Computed values

GW (G₀W₀@r²SCAN) run on YMoB4 (yttrium molybdenum boride) in #55 finished: computed direct band gap = 0.50 eV, VBM quasiparticle weight Z = 0.75, quasiparticle residue at the bottom of the conduction band = 0.77, computed Eg^SOC = 0.40 eV, computed min. direct gap (incl. SOC) = 0.50 eV; vs expt.: band gap 0.28 eV (resistivity vs temperature)
r²SCAN+U run on Al2CrO5 (aluminum chromium oxide) in #63 finished: computed direct band gap = 1.13 eV
HSE06 run on Si2Se3S in Cm finished: computed direct band gap = 3.15 eV, computed Eg^SOC = 2.89 eV
HSE06 run on SrZnOS (strontium zinc oxysulfide) in #61 finished: computed direct band gap = 3.78 eV, computed Eg^SOC = 3.77 eV
HSE06 run on RbTbSeS in #160 (remark: 4f levels left out) finished: computed direct band gap = 3.57 eV
HSE06 run on NaHS4 in P-1 finished: computed direct band gap = 1.77 eV, computed Eg^SOC = 1.76 eV
HSE06 run on Ce2HfNbN5 (cerium hafnium niobium nitride) in #36 finished: computed direct band gap = 0.68 eV
HSE06 run on Rb12O5F2 in #12 finished: computed direct band gap = 2.23 eV, computed Eg^SOC = 2.15 eV
HSE06 run on CoHF3 in #14 finished: computed direct band gap = 5.08 eV
r²SCAN+U run on Rb3WF8 (rubidium tungsten fluoride) in #36 finished: computed direct band gap = 2.06 eV, computed Eg^SOC = 2.02 eV
HSE06 run on GdCrO4 (gadolinium chromate(V)) in #98 finished: computed direct band gap = 2.31 eV
r2SCAN run on Fr2RbHg2F7 in I4/mmm finished: computed direct band gap = 3.41 eV, computed Eg^SOC = 1.71 eV, computed min. direct gap (incl. SOC) = 3.27 eV
HSE06 run on C14H8N2 in P21/c finished: computed direct band gap = 3.44 eV, computed Eg^SOC = 3.36 eV
HSE06 run on CaMnTeO6 in #149 finished: computed direct band gap = 4.36 eV, computed Eg^SOC = 4.23 eV
HSE06 run on CsSm(SeO3)2 in #15 (remark: 4f levels left out) finished: computed direct band gap = 5.55 eV
HSE06 run on LiVN2 (lithium vanadium nitride) in #122 finished: computed direct band gap = 2.68 eV, computed Eg^SOC = 2.26 eV